Computed values

We ran r2SCAN+rVV10 on a surface Hf atom (bonded to 5 O, and to P of the adsorbate; 0.9 Å below the adsorbate-free surface's top heavy atom) beside intact adsorbed PH3 on clean monoclinic HfO2(001) surface (adsorbed at an areal density of 0.95/nm²) (remark: the surface is metastable, as it has a lower form) and found that its shortest bond length Hf-O is 1.98 Å, its longest bond length Hf-O is 2.29 Å and its bond length Hf-P (to the adsorbate) is 2.83 Å.